Gd2S3-type yttrium(III) oxide by SevenNet-0 (machine-learned potential) → total energy with respect to the Ia3̄ structure 125.1 meV/atom